{"formula": "Rh2MnSc", "sg": "P4/mmm", "xc": "DFT-r2SCAN", "stiffness matrix element C11 [GPa]": 261, "stiffness matrix element C12 [GPa]": 109, "stiffness matrix element C13 [GPa]": 111, "stiffness matrix element C33 [GPa]": 249, "stiffness matrix element C44 [GPa]": 80.9, "stiffness matrix element C66 [GPa]": 67.2}
{"formula": "Au6RhMn2", "sg": "C2/m", "xc": "DFT-r2SCAN", "stiffness matrix element C11 [GPa]": 186, "stiffness matrix element C12 [GPa]": 132, "stiffness matrix element C13 [GPa]": 115, "stiffness matrix element C22 [GPa]": 182, "stiffness matrix element C23 [GPa]": 132, "stiffness matrix element C33 [GPa]": 190}
{"formula": "WLiNa3O5", "sg": "P-1", "xc": "DFT-r2SCAN", "stiffness matrix element C11 [GPa]": 167, "stiffness matrix element C12 [GPa]": 43.3, "stiffness matrix element C13 [GPa]": 37.2, "stiffness matrix element C22 [GPa]": 164, "stiffness matrix element C23 [GPa]": 39.8, "stiffness matrix element C33 [GPa]": 110}
{"formula": "AgBSe2", "sg": "P2_1", "xc": "r²SCAN+rVV10", "stiffness matrix element C46 [GPa]": 1.6}
{"formula": "Ni2TaTeSe2", "sg": "P2_1/m", "xc": "r²SCAN+rVV10", "stiffness matrix element C11 [GPa]": 31.2, "stiffness matrix element C12 [GPa]": 23.9, "stiffness matrix element C13 [GPa]": 25.1, "stiffness matrix element C22 [GPa]": 116, "stiffness matrix element C23 [GPa]": 36.2, "stiffness matrix element C33 [GPa]": 99.1}
{"formula": "Cd(H2PO2)2", "sg": "C2/c", "xc": "r²SCAN+rVV10", "stiffness matrix element C44 [GPa]": 13.2, "stiffness matrix element C55 [GPa]": 10.8, "stiffness matrix element C66 [GPa]": 5.2, "stiffness matrix element C15 [GPa]": 4.1, "stiffness matrix element C25 [GPa]": 0.3, "stiffness matrix element C35 [GPa]": -0.7}
{"formula": "C22H22O4", "sg": "P-1", "xc": "r²SCAN+rVV10", "stiffness matrix element C44 [GPa]": 3.3, "stiffness matrix element C55 [GPa]": 7.2, "stiffness matrix element C66 [GPa]": 6.8, "stiffness matrix element C14 [GPa]": -0.8, "stiffness matrix element C15 [GPa]": -0.2, "stiffness matrix element C16 [GPa]": 2.0}
{"formula": "silicon (Si)", "sg": "P222_1", "xc": "DFT-r2SCAN", "stiffness matrix element C44 [GPa]": 72.5, "stiffness matrix element C55 [GPa]": 70.7, "stiffness matrix element C66 [GPa]": 57.0}
{"formula": "HgAs2", "sg": "C2/m", "xc": "r²SCAN+rVV10", "remark": "elastically unstable", "stiffness matrix element C44 [GPa]": -2.7, "stiffness matrix element C55 [GPa]": 9.3, "stiffness matrix element C66 [GPa]": 7.4, "stiffness matrix element C15 [GPa]": 3.2, "stiffness matrix element C25 [GPa]": 2.5, "stiffness matrix element C35 [GPa]": 2.2}
{"formula": "RhAs2", "sg": "P21/c", "xc": "DFT-r2SCAN", "stiffness matrix element C46 [GPa]": -25.1}
{"formula": "Rh3CuCa2O8", "sg": "Cm", "xc": "DFT-r2SCAN", "stiffness matrix element C44 [GPa]": 20.5, "stiffness matrix element C55 [GPa]": 15.6, "stiffness matrix element C66 [GPa]": 49.3, "stiffness matrix element C15 [GPa]": -16.7, "stiffness matrix element C25 [GPa]": -7.6, "stiffness matrix element C35 [GPa]": -12.8}
{"formula": "monoclinic silver dimolybdate", "xc": "DFT-r2SCAN", "stiffness matrix element C44 [GPa]": 12.6, "stiffness matrix element C55 [GPa]": 18.0, "stiffness matrix element C66 [GPa]": 21.4, "stiffness matrix element C15 [GPa]": -3.7, "stiffness matrix element C25 [GPa]": -4.1, "stiffness matrix element C35 [GPa]": -1.6}